Compound & Symmetry & Method & Remark & Total magnetic moment per atom [Bohr magnetons per atom] \\
\hline
B4GaMo2Ta & No. 47 & r²SCAN & - & 0.00 \\
Ru3Te5 & No. 31 & r²SCAN+rVV10 & - & 0.00 \\
BCTi2 & No. 12 & r²SCAN & - & 0.00 \\
Cu2CoSbO5 & P-1 & r²SCAN+U+rVV10 & the magnetic order is undecided & 0.22 \\
Si4Ta5 & No. 62 & r²SCAN & - & 0.00 \\
Be2IrV & No. 225 & r²SCAN & - & 0.00 \\
Ti2TaMn3Ge3 & Amm2 & r²SCAN & - & 0.90 \\
CaFeMoO4 & Pmc21 & r²SCAN+U & - & 0.00 \\
H2Ni2O & No. 164 & r²SCAN+rVV10 & - & 0.00 \\
La5LiMo2O18SrTc3 & No. 1 & HSE & - & 0.10 \\
GaSnTi & No. 1 & r²SCAN & - & 0.00 \\
Cl6PaRb2 & No. 225 & HSEsol & - & 0.11 \\